DFT results

K2Fe2O(BO3)2 (P321, #150) | DFT (r2SCAN) | magnetic moment 0.00 μB per atom